With rVV10, we obtain for HfSnO₄ (No. 12) an average volume per atom of 14 Å³ per atom. Calculations on 3R-NbS₂ with LDA yield an average volume per atom of 18 Å³ per atom.